Simulation summary

Calculations on N in place of one Ta atom 0.9 Å below the N-terminated ε-TaN(10-11) surface (N relaxes off the site) with rev-vdW-DF2 (remark: metastable, as a structure with a displaced host atom lies over 1 eV lower) yield a shortest N–Ta distance of 2.06 Å.